{"compound": "amorphous-phase InGaZnO4", "system": "O atom (bonded to 2 In and 1 Ga; 3.76 Å from the defect) at an O vacancy (charge 0; the missing O was bonded to 2 In and 2 Zn; nearest metals In at 1.7 Å, Zn at 1.8 Å, In at 2.4 Å, Ga at 3.0 Å and Zn at 3.5 Å)", "method": "HSE06 on r2SCAN geometries", "remark": "such values missed their lab check; a learned potential made the glass; includes a lasting rearrangement of the glass", "nuclear quadrupole coupling constant C_Q of ¹⁷O [MHz]": 5.22}